Simulation summary

triclinic CdZn₃Ca₂Se₄Te₂ (P1, No. 1) by r²SCAN -> ρ 4.920 g/cm³, average distance from each atom to its closest neighbor 2.549 Å, a-axis lattice constant 6.954 Å, b-axis lattice constant 7.305 Å, length of lattice vector c 8.216 Å, average Ca-site bond length (4 nearest neighbors) 2.945 Å
rhombohedral Ga₄HgAs₄Te (R3m, No. 160) by r²SCAN -> ρ 6.051 g/cm³, average distance from each atom to its closest neighbor 2.491 Å, a-axis lattice constant 4.085 Å, length of lattice vector c 51.65 Å, average As-site bond length (4 nearest neighbors) 2.484 Å
tetragonal BiRh₂Ti₂As (P4̄m2, No. 115) by r²SCAN -> ρ 8.791 g/cm³, average distance from each atom to its closest neighbor 2.599 Å, a-axis lattice constant 4.266 Å, length of lattice vector c 6.078 Å, average Bi-site bond length (4 nearest neighbors) 2.683 Å
trigonal Zn₃CdMg₂S₆ (P3m1, No. 156) by HSE06 -> ρ 4.369 g/cm³, average distance from each atom to its closest neighbor 2.574 Å, a-axis lattice constant 3.663 Å, length of lattice vector c 17.98 Å, average S-site bond length (6 nearest neighbors) 2.592 Å
LiNbO3-type ZnGeO3 (R3c) by r²SCAN -> ρ 6.516 g/cm³, average distance from each atom to its closest neighbor 1.892 Å, a-axis lattice constant 5.016 Å, length of lattice vector c 13.05 Å, mean bond length at the Ge site for 6-fold coordination 1.911 Å
tetragonal TlCu₂BSe₄ (I4̄, No. 82) by GGA-PBEsol -> ρ 6.615 g/cm³, average distance from each atom to its closest neighbor 2.240 Å, a-axis lattice constant 5.482 Å, length of lattice vector c 11.00 Å, mean bond length at the B site for 4-fold coordination 2.086 Å, mean bond length at the Tl site for 4-fold coordination 2.669 Å
orthorhombic SnGe₃C₄ (Amm2, No. 38) by r²SCAN -> ρ 5.891 g/cm³, average distance from each atom to its closest neighbor 1.988 Å, a-axis lattice constant 3.303 Å, b-axis lattice constant 7.996 Å, length of lattice vector c 8.211 Å, mean bond length at the Ge site for 4-fold coordination 2.002 Å
trigonal TiSeTe (P3m1, No. 156) by r²SCAN+rVV10 -> ρ 5.678 g/cm³, average distance from each atom to its closest neighbor 2.617 Å, a-axis lattice constant 3.655 Å, length of lattice vector c 6.430 Å, average Ti-site bond length (6 nearest neighbors) 2.659 Å [measured: TiSeTe (CdI2 type, P-3m1): density = 5.79 g/cm³ (X-ray diffraction)]
tetragonal Ru₂HfP₂ (I4/mmm, No. 139) by r²SCAN -> ρ 10.17 g/cm³, average distance from each atom to its closest neighbor 2.403 Å, a-axis lattice constant 3.955 Å, length of lattice vector c 9.244 Å, average Hf-site bond length (16 nearest neighbors) 3.022 Å
tetragonal AlMgNS (P4/mmm, No. 123) by r²SCAN -> ρ 3.191 g/cm³, average distance from each atom to its closest neighbor 2.317 Å, a-axis lattice constant 3.277 Å, length of lattice vector c 4.718 Å, average Al-site bond length (6 nearest neighbors) 2.331 Å
Ba (Cmcm) by r²SCAN -> ρ 3.535 g/cm³, average distance from each atom to its closest neighbor 4.082 Å, a-axis lattice constant 4.082 Å, b-axis lattice constant 14.57 Å, length of lattice vector c 4.337 Å, average Ba-site bond length (8 nearest neighbors) 4.343 Å [measured: Ba (Im-3m): density = 3.6 g/cm³ (298 K, from structural data)]
orthorhombic Tl₂Au₄SbBi (Fmmm, No. 69) by GGA-PBEsol -> ρ 13.28 g/cm³, average distance from each atom to its closest neighbor 2.858 Å, a-axis lattice constant 7.774 Å, b-axis lattice constant 8.505 Å, length of lattice vector c 11.55 Å, average Tl-site bond length (6 nearest neighbors) 2.884 Å